When a (112̄0)-oriented surface of trigonal Ga₃AuSc₂ (P3m1) (6.5 Å thick film) is calculated with PBEsol, the surface energy γ is 1.49 J/m^2. We ran vdW-DF-cx on ZrSe (Cmcm) and found that its DOS within ~0.4 eV of E_F is 0.381 states/eV per atom. When monoclinic CdMg₂Se₃ (Cc) is calculated with HSE06, the orientationally averaged effective hole mass (harmonic average) is 0.467 m_e. When a (100)-oriented surface of monoclinic NiPd₂F₈ (C2/m) (13.4 Å thick film) is calculated with r²SCAN (remark: not the ground state), the surface energy γ is 0.94 J/m^2.